Computed values

## Rb3Ba2BiI4 [P63/mmc, No. 194]
r²SCAN results
heat of formation: -1.65 eV per atom

## CuHgSCl [Pmma, No. 51]
HSE06+D3 results
magnetization M: 0.00 μB per atom